Calculated properties

| Compound | Symmetry | Method | Remark | Result |
|---|---|---|---|---|
| MnPtRhPd6 | Cm | DFT-r2SCAN | not the ground state | mean distance from Rh to its 12 nearest neighbours 2.745 Å; mean distance from Pt to its 12 nearest neighbours 2.757 Å |
| IrRhAu4Zn10 | Cmmm | DFT-PBEsol | - | mean distance from Rh to its 12 nearest neighbours 2.698 Å |